Calculated properties

Formula, Space group, System, experiment, Theory, Remark, Result
anti-NiAs-type NbN, -, Si in dilute solid solution, -, DFT (PBEsol), -, solution energy of Si on the N site 3.86 eV; solution energy of Si on the N site at saturation 4.77 eV; volume change per Si atom substituting for N 11.7 Å3
BiAl(BO₃)₂, R3̄, -, -, hybrid DFT (HSE06), -, average volume per atom 10.2 Å³/atom
SbTeSe2, P1, -, -, hybrid DFT (HSE06), -, calculated direct band gap 0.91 eV; calculated band-gap energy (incl. SOC) 0.59 eV
HoZrAl₄, F4̄3m, -, -, DFT (r2SCAN), 4f moments left out, net magnetic moment μ 0.00 μB per atom
CaLa₂Te₄, I4̄2d, -, -, r2SCAN+rVV10, -, calculated density 6.13 g/cc; decomposition energy ΔEd (compound minus competing phases) 19 meV per atom; E_coh 4.83 eV per atom
Zr₂PTe₂, R3̄m, -, -, r2SCAN+D4, -, net magnetic moment μ 0.00 μB per atom
ErPdSn, P6̄2m, spin polarization neglected, -, DFT (r2SCAN), -, formation enthalpy -0.99 eV per atom
NbV₃O₈(100) slab, Cmmm, on: cation, -, r2SCAN+U, -, energy of adsorption of H₂O at a metal or metalloid ion site -1.06 eV; energy of adsorption of NH₃ at a metal or metalloid ion site -1.32 eV; adsorption energy difference (H₂O minus NH₃) at a metal or metalloid cation site 0.26 eV
Ruddlesden-Popper Sr3Fe2O6, I4/mmm, -, formation enthalpy -684.6 kcal/mol (298 K), r2SCAN+rVV10, -, formation enthalpy -2.58 eV per atom
Zn2GeO4, R-3, -, -, DFT (r2SCAN), -, shear modulus 30 GPa; Young's modulus of elasticity 83 GPa
Nb₂GaC MAX phase(202̄1) slab, P6₃/mmc, -, -, DFT (r2SCAN), -, surface formation energy 2.16 J m-2
K₃Ag₄Te₄, I4̄3m, -, -, r2SCAN+rVV10, -, calculated density 5.30 g/cc; decomposition energy ΔEd (compound minus competing phases) 51 meV per atom; E_coh 2.89 eV per atom; electronic DOS g(EF) 0.44 per eV per atom
β-AgVO₃, Cm, -, -, DFT (r2SCAN), -, E_form of the lowest-energy stoichiometric antisite pair 2.38 eV
3R-NbSe₂, -, -, -, r2SCAN+rVV10, -, exfoliation energy (E_exf) 22.3 meV/Å²; exfoliation energy E_exf (dispersion term omitted) 4.75 meV/Å²
GeNbTe₆, P2₁/m, spin polarization neglected, -, r2SCAN+rVV10, -, calculated density 6.63 g/cc; E_coh 3.36 eV per atom; electronic DOS g(EF) 0.409 per eV per atom
Th₃RuTe₂, Cmcm, -, -, hybrid DFT (HSE06), -, calculated energy gap 0.00 eV